Calculated properties

compound	symmetry	theory	remark	formation energy per atom [eV per atom]
ordered Mg0.5Cd1.5Pd3Si	R3m	optB88-vdW	doubtful: it includes the strain energy of another functional's geometry	-0.5
CuAu-type AgInS2	-	r2SCAN+D3(BJ)	doubtful: it includes the strain energy of another functional's geometry	-0.6
ordered Hf1.5Zr0.5InC	P3m1	DFT-r2SCAN	-	-0.9
I5 In4 Li1	R-3m	DFT-HSE06	-	-0.7
C1 Ga1 Nb1 Zr1	P-3m1	DFT-HSE06	-	-0.8
ordered MgGeP1.5Sb0.5	C2	PBEsol+D3	doubtful: it includes the strain energy of another functional's geometry	-0.2
IrNiCuAl3	P4mm	DFT-PBEsol	-	-0.6
Pb6HgTe7	I4/mmm	MACE-MPA-0 (machine-learned potential)	-	-0.4
Al1 Cu2 Ir1	P4mm	revTPSS	-	-0.3
P1 Rb1 Zn1	P6_3/mmc	DFT-PBEsol	-	-0.4
ordered Cd0.8Hg0.2S	R3m	PET-OMat-S (machine-learned potential)	-	-0.5
BaInGa3	I-4m2	PET-MAD-S 1.6 (machine-learned potential)	-	-0.5